Computed values

rubidium lithium zinc sulfide (RbLiZnS₂) (C2/c); r2SCAN; average nearest-neighbor distance around Rb (CN = 24) 3.880 angstrom